First-principles data

rev-vdW-DF2 gives ZrWS4 (P-6m2) (remark: doubtful) a D(E) averaged from about 0.2 eV below to about 0.2 eV above EF of 0.168 states/eV per atom.